Computed values

According to r2SCAN, orthorhombic Al2AsIn2Sb3 [Cmm2, No. 35] (remark: doubtful: it includes the strain energy of another functional's geometry) has a mixing energy relative to In4Sb3As and Al4Sb3As in the P-43m structure of 9.147 meV/atom.